First-principles data

Compound, Case, Theory, Nearest Mo neighbor distance of the Li solute [Å], Bader charge of the lithium solute [e], Li solute Voronoi volume [Å^3]
Li at the Σ9 (114)[1-10] symmetric tilt grain boundary in bcc Mo, "most stable site, one solute atom per 0.84 nm²", r2SCAN, 2.74, 0.85, 19.8